DFT results

Calculations on Co2Ti3Nb(PO4)6 (R3) with r²SCAN+U yield a 3p-projected electron count per P site in the occupied bands of 1.0, a DOS-weighted average of E − E_VBM over occupied P 3p states of -7.79 eV, a 2p-projected electron count per O site in the occupied bands of 5.0 and a DOS-weighted average of E − E_VBM over occupied O 2p states of -5.55 eV.

Calculations on Mn2FeIrP2 (Pmc2_1) with r2SCAN meta-GGA yield a 3d-projected electron count per Mn site in the occupied bands of 5.6, a manganese 3d band centre (filled states only, Fermi level at zero) of -3.19 eV, a 3d-projected electron count per Fe site in the occupied bands of 7.0, an iron 3d band centre (filled states only, Fermi level at zero) of -2.35 eV, a 5d-projected electron count per Ir site in the occupied bands of 7.9 and an iridium 5d band centre (filled states only, Fermi level at zero) of -4.23 eV.

With r2SCAN meta-GGA, we obtain for Ac2O2S (P-3m1) a 3p-projected electron count per S site in the occupied bands of 4.6 and a DOS-weighted average of E − E_VBM over occupied S 3p states of -0.76 eV.

With r2SCAN meta-GGA, we obtain for Mg6PdAu2 (P-3m1) a 4d-projected electron count per Pd site in the occupied bands of 9.7, a palladium 4d band centre (filled states only, Fermi level at zero) of -3.04 eV, a 5d-projected electron count per Au site in the occupied bands of 9.8 and a gold 5d band centre (filled states only, Fermi level at zero) of -5.21 eV.

With r²SCAN+U+rVV10, we obtain for RbZn2MnCl8 (P-1) a 3p-projected electron count per Cl site in the occupied bands of 5.6 and a DOS-weighted average of E − E_VBM over occupied Cl 3p states of -2.04 eV.

With r2SCAN meta-GGA, we obtain for Mg3Rh4Al (P4/mmm) a 4d-projected electron count per Rh site in the occupied bands of 8.8, a rhodium 4d band centre (filled states only, Fermi level at zero) of -2.00 eV, a 3p-projected electron count per Al site in the occupied bands of 2.1 and an aluminum 3p band centre (filled states only, Fermi level at zero) of -3.65 eV.

With r2SCAN meta-GGA, we obtain for Ti7Zn (I4/mmm) a 3d-projected electron count per Ti site in the occupied bands of 3.0, a titanium 3d band centre (filled states only, Fermi level at zero) of -1.17 eV, a 3d-projected electron count per Zn site in the occupied bands of 9.9 and a zinc 3d band centre (filled states only, Fermi level at zero) of -6.96 eV.

Calculations on Cs8OCl3F3 (R-3m) with r²SCAN+rVV10 yield a 2p-projected electron count per F site in the occupied bands of 5.9 and a DOS-weighted average of E − E_VBM over occupied F 2p states of -3.64 eV.

Calculations on Zr3Mn8Zn (P3m1) with r2SCAN meta-GGA yield a 4d-projected electron count per Zr site in the occupied bands of 3.3, a zirconium 4d band centre (filled states only, Fermi level at zero) of -1.80 eV, a 3d-projected electron count per Mn site in the occupied bands of 5.7, a manganese 3d band centre (filled states only, Fermi level at zero) of -2.88 eV, a 3d-projected electron count per Zn site in the occupied bands of 10 and a zinc 3d band centre (filled states only, Fermi level at zero) of -7.08 eV.

With r²SCAN+rVV10, we obtain for NbNi2TeSe (Pnma) a 3d-projected electron count per Ni site in the occupied bands of 8.8, a nickel 3d band centre (filled states only, Fermi level at zero) of -2.29 eV, a 4d-projected electron count per Nb site in the occupied bands of 4.3, a niobium 4d band centre (filled states only, Fermi level at zero) of -3.01 eV, a 5s-projected electron count per Te site in the occupied bands of 1.8 and a tellurium 5s band centre (filled states only, Fermi level at zero) of -11.91 eV.

With r2SCAN meta-GGA, we obtain for lanthanum oxycarbonate (Ama2) a 5d-projected electron count per La site in the occupied bands of 1.1, a DOS-weighted average of E − E_VBM over occupied La 5d states of -1.95 eV, a 4f-projected electron count per La site in the occupied bands of 0.2, a DOS-weighted average of E − E_VBM over occupied La 4f states of -1.04 eV, a 2p-projected electron count per C site in the occupied bands of 1.4 and a DOS-weighted average of E − E_VBM over occupied C 2p states of -6.09 eV.

Calculations on CeMnPuO6 (P4_2nm) with r²SCAN+U yield a 5d-projected electron count per Ce site in the occupied bands of 1.4, a DOS-weighted average of E − E_VBM over occupied Ce 5d states of -3.80 eV, a 4f-projected electron count per Ce site in the occupied bands of 0.9, a DOS-weighted average of E − E_VBM over occupied Ce 4f states of -2.18 eV, a 3d-projected electron count per Mn site in the occupied bands of 4.9 and a DOS-weighted average of E − E_VBM over occupied Mn 3d states of -3.91 eV.

Calculations on VCr2Mn (Immm) with r2SCAN meta-GGA yield a 3d-projected electron count per V site in the occupied bands of 3.9, a vanadium 3d band centre (filled states only, Fermi level at zero) of -1.74 eV, a 3d-projected electron count per Cr site in the occupied bands of 5.1, a chromium 3d band centre (filled states only, Fermi level at zero) of -2.26 eV, a 3d-projected electron count per Mn site in the occupied bands of 5.7 and a manganese 3d band centre (filled states only, Fermi level at zero) of -2.82 eV.

Calculations on Bi2Cu(SeO3)4 (P2_1/c) with r²SCAN+U yield a 6s-projected electron count per Bi site in the occupied bands of 1.9, a DOS-weighted average of E − E_VBM over occupied Bi 6s states of -8.07 eV, a 6p-projected electron count per Bi site in the occupied bands of 1.3, a DOS-weighted average of E − E_VBM over occupied Bi 6p states of -3.93 eV, a 3d-projected electron count per Cu site in the occupied bands of 9.2 and a DOS-weighted average of E − E_VBM over occupied Cu 3d states of -3.23 eV.

Calculations on EuVF6 (R-3) with r²SCAN+U yield a 5d-projected electron count per Eu site in the occupied bands of 0.8, a europium 5d band centre (filled states only, Fermi level at zero) of -5.39 eV, a 4f-projected electron count per Eu site in the occupied bands of 6.3, a europium 4f band centre (filled states only, Fermi level at zero) of -1.04 eV, a 3d-projected electron count per V site in the occupied bands of 2.8 and a vanadium 3d band centre (filled states only, Fermi level at zero) of -3.16 eV.

With r2SCAN meta-GGA, we obtain for V2RhPd6 (C2/m) a 3d-projected electron count per V site in the occupied bands of 3.7, a vanadium 3d band centre (filled states only, Fermi level at zero) of -2.05 eV, a 4d-projected electron count per Rh site in the occupied bands of 8.3, a rhodium 4d band centre (filled states only, Fermi level at zero) of -2.74 eV, a 4d-projected electron count per Pd site in the occupied bands of 9.2 and a palladium 4d band centre (filled states only, Fermi level at zero) of -3.17 eV.

Calculations on ScRhGa3 (Pm-3m) with r2SCAN meta-GGA yield a 4p-projected electron count per Ga site in the occupied bands of 2.1 and a gallium 4p band centre (filled states only, Fermi level at zero) of -3.78 eV.

Calculations on Cd2GeP4 (Pnma) with r2SCAN meta-GGA yield a 4d-projected electron count per Cd site in the occupied bands of 10, a DOS-weighted average of E − E_VBM over occupied Cd 4d states of -8.95 eV, a 4s-projected electron count per Ge site in the occupied bands of 1.3, a DOS-weighted average of E − E_VBM over occupied Ge 4s states of -9.99 eV, a 4p-projected electron count per Ge site in the occupied bands of 2.4 and a 3p-projected electron count per P site in the occupied bands of 3.9.

Calculations on HfMoAl (Imma) with r2SCAN meta-GGA yield a 5d-projected electron count per Hf site in the occupied bands of 2.9, a hafnium 5d band centre (filled states only, Fermi level at zero) of -1.85 eV, a 4d-projected electron count per Mo site in the occupied bands of 5.4, a molybdenum 4d band centre (filled states only, Fermi level at zero) of -2.17 eV, a 3p-projected electron count per Al site in the occupied bands of 2.3 and an aluminum 3p band centre (filled states only, Fermi level at zero) of -3.07 eV.

With r2SCAN meta-GGA, we obtain for K2OsNCl5 (Pnma) a 3p-projected electron count per Cl site in the occupied bands of 5.5 and a DOS-weighted average of E − E_VBM over occupied Cl 3p states of -2.39 eV.

Calculations on perovskite barium hafnium sulfide with r2SCAN meta-GGA yield a 5p-projected electron count per Ba site in the occupied bands of 6.0, a DOS-weighted average of E − E_VBM over occupied Ba 5p states of -11.91 eV, a 5d-projected electron count per Hf site in the occupied bands of 2.7, a 3p-projected electron count per S site in the occupied bands of 4.9 and a DOS-weighted average of E − E_VBM over occupied S 3p states of -1.93 eV.

Calculations on Sr2LaSbO6 (R-3) with r2SCAN meta-GGA yield a 5d-projected electron count per La site in the occupied bands of 1.3, a DOS-weighted average of E − E_VBM over occupied La 5d states of -2.09 eV, a 4f-projected electron count per La site in the occupied bands of 0.3, a DOS-weighted average of E − E_VBM over occupied La 4f states of -1.09 eV, a 5s-projected electron count per Sb site in the occupied bands of 0.7 and a DOS-weighted average of E − E_VBM over occupied Sb 5s states of -6.80 eV.

Calculations on PdAu8Sn2 (Immm) with r2SCAN meta-GGA yield a 4d-projected electron count per Pd site in the occupied bands of 9.5, a palladium 4d band centre (filled states only, Fermi level at zero) of -2.20 eV, a 5d-projected electron count per Au site in the occupied bands of 9.7, a gold 5d band centre (filled states only, Fermi level at zero) of -4.52 eV, a 5s-projected electron count per Sn site in the occupied bands of 1.7 and a tin 5s band centre (filled states only, Fermi level at zero) of -7.18 eV.

Calculations on LaNiP (I41md) with r2SCAN meta-GGA yield a 5d-projected electron count per La site in the occupied bands of 2.2, a 4f-projected electron count per La site in the occupied bands of 0.2, a lanthanum 4f band centre (filled states only, Fermi level at zero) of -1.96 eV, a 3d-projected electron count per Ni site in the occupied bands of 8.9, a nickel 3d band centre (filled states only, Fermi level at zero) of -1.92 eV and a 3p-projected electron count per P site in the occupied bands of 3.9.

With r2SCAN meta-GGA, we obtain for La2Ni3AgGa4 (P-4m2) a 4d-projected electron count per Ag site in the occupied bands of 9.7, a silver 4d band centre (filled states only, Fermi level at zero) of -5.45 eV, a 4s-projected electron count per Ga site in the occupied bands of 1.2, a gallium 4s band centre (filled states only, Fermi level at zero) of -6.44 eV, a 4p-projected electron count per Ga site in the occupied bands of 2.3 and a gallium 4p band centre (filled states only, Fermi level at zero) of -2.59 eV.

With r²SCAN+rVV10, we obtain for K2HgPo2 (Ibam) a 3p-projected electron count per K site in the occupied bands of 6.0, a DOS-weighted average of E − E_VBM over occupied K 3p states of -14.11 eV, a 5d-projected electron count per Hg site in the occupied bands of 10, a DOS-weighted average of E − E_VBM over occupied Hg 5d states of -6.77 eV, a 6p-projected electron count per Po site in the occupied bands of 5.0 and a DOS-weighted average of E − E_VBM over occupied Po 6p states of -1.22 eV.

Calculations on LiPbPO4 (Pna2_1) with r2SCAN meta-GGA yield a 6s-projected electron count per Pb site in the occupied bands of 1.9, a DOS-weighted average of E − E_VBM over occupied Pb 6s states of -5.09 eV, a 6p-projected electron count per Pb site in the occupied bands of 0.9, a DOS-weighted average of E − E_VBM over occupied Pb 6p states of -3.20 eV, a 3p-projected electron count per P site in the occupied bands of 1.0 and a DOS-weighted average of E − E_VBM over occupied P 3p states of -4.96 eV.

With r²SCAN+rVV10, we obtain for Cs2AcPuS4 (P2/m) a 5f-projected electron count per Pu site in the occupied bands of 5.3, a DOS-weighted average of E − E_VBM over occupied Pu 5f states of -0.65 eV, a 3p-projected electron count per S site in the occupied bands of 4.8 and a DOS-weighted average of E − E_VBM over occupied S 3p states of -2.47 eV.

Calculations on NiCuAl (P6_3/mmc) with r2SCAN meta-GGA yield a 3d-projected electron count per Ni site in the occupied bands of 9.0, a nickel 3d band centre (filled states only, Fermi level at zero) of -2.00 eV, a 3d-projected electron count per Cu site in the occupied bands of 9.7, a copper 3d band centre (filled states only, Fermi level at zero) of -3.42 eV, a 3p-projected electron count per Al site in the occupied bands of 2.6 and an aluminum 3p band centre (filled states only, Fermi level at zero) of -4.01 eV.

With r2SCAN meta-GGA, we obtain for MnPd3Zn12 (P4/mmm) a 3d-projected electron count per Mn site in the occupied bands of 5.9, a manganese 3d band centre (filled states only, Fermi level at zero) of -2.81 eV, a 4d-projected electron count per Pd site in the occupied bands of 9.6, a palladium 4d band centre (filled states only, Fermi level at zero) of -3.58 eV, a 3d-projected electron count per Zn site in the occupied bands of 10 and a zinc 3d band centre (filled states only, Fermi level at zero) of -7.78 eV.

Calculations on Ni5IrTe12 (C2/m) with r²SCAN+rVV10 yield a 3d-projected electron count per Ni site in the occupied bands of 8.8, a nickel 3d band centre (filled states only, Fermi level at zero) of -2.65 eV, a 5d-projected electron count per Ir site in the occupied bands of 8.1, an iridium 5d band centre (filled states only, Fermi level at zero) of -3.02 eV, a 5s-projected electron count per Te site in the occupied bands of 1.9 and a tellurium 5s band centre (filled states only, Fermi level at zero) of -11.77 eV.

Calculations on TiGeSi (C2/c) with r2SCAN meta-GGA yield a 3d-projected electron count per Ti site in the occupied bands of 3.1, a titanium 3d band centre (filled states only, Fermi level at zero) of -1.81 eV, a 4s-projected electron count per Ge site in the occupied bands of 1.4, a germanium 4s band centre (filled states only, Fermi level at zero) of -8.64 eV, a 4p-projected electron count per Ge site in the occupied bands of 2.8 and a germanium 4p band centre (filled states only, Fermi level at zero) of -3.96 eV.